gallium mononitride (F-43m, #216), tensile loading in the [100] direction, uniaxial stress state; r2SCAN (remark: past the first instability in r2SCAN); distance between the Ga-N neighbours that the load stretches most (at 35% tensile strain): 2.140 Å; distance between the Ga-N neighbours that the load stretches most (at 37.5% tensile strain): 2.161 Å; distance between the Ga-N neighbours that the load stretches most (at 40% tensile strain): 2.182 Å; distance between the Ga-N neighbours that the load stretches most (at 42.5% tensile strain): 2.203 Å; distance between the Ga-N neighbours that the load stretches most (at 45% tensile strain): 2.224 Å; distance between the Ga-N neighbours that the load stretches most (at 47.5% tensile strain): 2.242 Å